DFT results

| Crystal | Space group | Case | Theory | Calculated smallest direct gap [eV] |
|---|---|---|---|---|
| MgHgCdS<sub>3</sub> | Imm2, No. 44 | at the lattice parameters of MgHgZnS<sub>3</sub> | HSE06 hybrid DFT | 2.241 |
| MgY<sub>2</sub>O<sub>4</sub> | Cmcm, No. 63 | - | HSE06 hybrid DFT | 5.013 |